Simulation summary

compound  system  theory  remark  ¹⁷O quadrupole coupling C_Q (eQV_zz/h) [MHz]
InGaZnO₄ with an amorphous structure  O atom (bonded to 1 In and 2 Ga at 1.89 to 2.13 Å), undefected host, quenched structure no. 6  HSE06 on r2SCAN geometries  such values missed their lab check; a learned potential made the glass  -4.10